{"compound": "Pb4SnS2Te3", "space_group": "I4mm", "method": "SCAN", "remark": "doubtful: it includes the strain energy of another functional's geometry", "formation energy [eV atom⁻¹]": -0.4}